DFT (r2SCAN) gives one additional Co atom in a low-density amorphous SiO2 network (defect charge +1, energetically preferred site of each cell, arithmetic mean over cells) (remark: the glass is a bond-switching model) a Bader charge of Co of 0.81 e and a net spin moment of 2 Bohr magnetons. rev-vdW-DF2//r2SCAN+rVV10 gives the reaction In(dmae)* + F* + Hdmae(g) → In(dmae)2* + HF(g) (dmae = 2-dimethylaminoethoxide) at a top In atom (originally bonded to 6 F) on InF3 surface with (01-12) orientation (surface area of 1.17 nm² per cell) (remark: not checked against measurements) a reaction energy for uptake of the ligand of -0.37 eV. hybrid DFT (HSE06) gives a Tc-for-Zr substitution in monoclinic zirconia (charge 0, spin 3/2, about C1 symmetry, nucleus: O with 1 Tc at 2.02 Å and 2 Zr at 2.12 to 2.18 Å, 2.02 Å from the atom with the most spin) a ¹⁷O Fermi contact term of 0.25 MHz, an A_dip(¹⁷O) (A∥ = A_iso + 2A_dip) of 2.84 MHz, a ¹⁷O quadrupole coupling constant of -3.86 MHz, a quadrupolar asymmetry parameter η_Q of 0.25, a site spin magnetisation (Voronoi-cell integration) of 0.087 electrons and a p-orbital spin population in the atom's PAW sphere of 0.043 electrons. PBEsol on r2SCAN geometries predicts that vacancy-assisted Al migration in cubic hafnium carbide in Fm-3m (replacing hafnium, with a hafnium-site vacancy as its partner) (remark: not checked against measurements; a lower path may be missing; activation energies built on it missed their lab check) has an activation energy for migration in three dimensions of 5.02 eV and a maximum saddle-point energy of the dopant-moving jumps, with the lowest dopant–vacancy pair as zero of 3.49 eV. transition-state theory on HSE06-D3(BJ)//r2SCAN+rVV10 gives the reaction PH3(g) → PH2* + H* (dissociative adsorption) at two neighbouring top atoms (bare C and bare C) on otherwise hydrogen-terminated diamond(111) (A = 0.88 nm² per surface cell) (remark: r2SCAN+rVV10 missed its lab check on barriers; a spin crossing wasn't calculated; a structure isn't fully relaxed; its electronic state is in doubt) a log10(rate/s⁻¹) per free site from the gas at 1 Torr, 700 °C of 4.4, a log10(rate/s⁻¹) per free site from the gas at 1 Torr, 900 °C of 4.3 and a log10(rate/s⁻¹) per free site from the gas at 1 Torr, 1100 °C of 4.3. LAK on r2SCAN geometries predicts that an O atom (bonded to 2 Ga and 1 Zn; 3.85 Å from the defect) at an O vacancy with one H 2.6 Å away (charge -1; as H on metal; the missing O was bonded to 4 Zn; the metals nearest to the vacant site are Zn at 1.5 Å, Zn at 1.6 Å, Zn at 1.8 Å, Zn at 2.1 Å and Zn at 3.5 Å) in Ga-Zn-O in the amorphous phase (Ga:Zn at. ratio 1:2) (remark: such values missed their lab check; a learned potential made the glass; metals trap two of the electrons, and in HSE06 such forms are almost never as stable as charge +1) has an electric quadrupole coupling constant C_Q of the O-17 nucleus of 4.77 MHz. ωB97M-V/SMD//B3LYP-D4 gives Si–O scission (cluster: Si(CH3)(OH)2-OSiH3, model for: low-k OSG, etchant: aq. HF2⁻) (2 additional explicit H₂O, etchant at 1 mol L⁻¹, associative reaction path) (remark: this method missed its lab check) a gas-phase electronic component of the free-energy barrier at 25 °C of -65.3 kJ/mol, a continuum solvation contribution to the Gibbs energy of activation at 25 °C of 58.9 kJ/mol, a contribution of the zero-point energy change to the free energy of activation at 25 °C of 10.5 kJ/mol, a thermal enthalpy correction to ΔG‡ (excluding ZPE) at 25 °C of -0.5 kJ/mol and a ΔG‡ − ΔH‡ at 25 °C (entropic term, −TΔS‡) of 51.2 kJ/mol. r2SCAN+rVV10 gives the band of the symmetric C-H stretch of CH3 bonded to C (one mode per cell) at the reacting site after the step ZnEt2 → ZnEt* + Et* on Ru(0001), with a quarter layer of O in hcp hollows (2×2) (1.0 nm² cell) (remark: the product may have lower forms) an average length of the bonds undergoing the stretching vibration of 1.096 Å and an axial component of the bond's Cartesian interatomic force constant of 29.0 eV/Å². r2SCAN ΔSCF on r2SCAN+rVV10 geometries gives a surface Hf atom (bonded to 4 F and 4 O; 2.2 Å below the adsorbate-free surface's top heavy atom; one of 2 alike) beside intact adsorbed acetone on fluorinated monoclinic HfO2(-111) with a surface F density of 18.3 × 10¹⁴ cm⁻² (adsorbed at an areal density of 0.76/nm²) (remark: its lab check passed, but had no case like this; the surface is metastable, as it has a lower form; a bond of the surface opens; less sure for a transition metal in a compound) a Hf 4f7/2 chemical shift referenced to the substrate's own Hf 4f7/2 line of 0.92 eV, a Hf 4f7/2 initial-state shift vs. the substrate line of 0.60 eV and a final-state term of ΔE_B(Hf 4f7/2) relative to the substrate peak of 0.32 eV. HSE06-D3(BJ)//r2SCAN+rVV10 predicts that the etch step *TiCl + HCl(g) → *TiCl-Cl + H (on 1 O) (HCl splitting its H-Cl bond; once the site has reacted with 1 HCl) on clean anatase TiO2(001) (surface area of 1.28 nm² per cell) (remark: not checked against measurements; a barrierless path may exist; a higher saddle may lie on the way; other bonds change too; the product isn't quite the equation's; the saddle covers only a later part of the step; the saddle covers only part of the step; the surface is metastable, as it has a lower form) has a backward reaction barrier of 0.78 eV. transition-state theory on HSE06//r2SCAN+rVV10 predicts that a single Zn adatom on monolayer h-BN (remark: the same calculation in r2SCAN+rVV10 missed its lab check on barriers; a barrier under about 0.01 eV isn't resolved; the prefactor is assumed, and may be tenfold off; only a scale, as the barrier is under 3 kT) has a rate constant k_hop(25 °C) per path, easiest direction of 5.5e+12 s⁻¹, a rate constant k_hop(100 °C) per path, easiest direction of 7.1e+12 s⁻¹, a rate constant k_hop(250 °C) per path, easiest direction of 1e+13 s⁻¹ and a rate constant k_hop(400 °C) per path, easiest direction of 1.3e+13 s⁻¹. PW6B95-D3(BJ)//ωB97X-D3(BJ) predicts that gas-phase oxidative addition of SiH2Cl2 at the iridium complex Ir(acac)(cod) to form Ir(SiH2Cl)(acac)(cod)Cl (acac: acetylacetonate, cod: 1,5-cyclooctadiene) (remark: the same calculation in ωB97M-V missed its lab check on activation energies) has a 298 K activation enthalpy for the singlet channel measured from the separated-reactant asymptote of 31.6 kJ/mol.